formula	space group	case	theory	remark	surface energy [J/m2]
calcium metastannate (CaSnO3)	Pnma, #62	(001) surface	r²SCAN	-	1.4
Lu3Ga5O12	Ia-3d	(100) surface	r2SCAN+rVV10	may be polar	2.0
Li2In3Sn3	R-3m, #166	(01-12) surface	r²SCAN	-	0.5
AgTe7	C2, #5	(100) surface	r2SCAN+rVV10	may be polar	0.3
HfCuSi2	P4/nmm, #129	(111) surface	GGA-PBEsol	-	1.8
Ag2AuTaS4	Pmn21	(120) surface	r2SCAN+rVV10	-	0.3
NbSe2I2	C2/m	(001) surface	r2SCAN+rVV10	-	0.1
MgGa2SnAs4	I-42m, #121	(001) surface	r2SCAN+rVV10	-	0.9
GdFeCoNi3	Amm2, #38	(120) surface	r²SCAN	-	1.9
carbon diselenide (CSe2)	Cmce, #64	(011) surface	r2SCAN+rVV10	-	0.1
Ti4SiC3	P63/mmc	(10-12) surface	r²SCAN	-	2.5
KSbS2	C2/c, #15	(001) surface	r2SCAN+rVV10	perhaps lowered by a distortion	0.3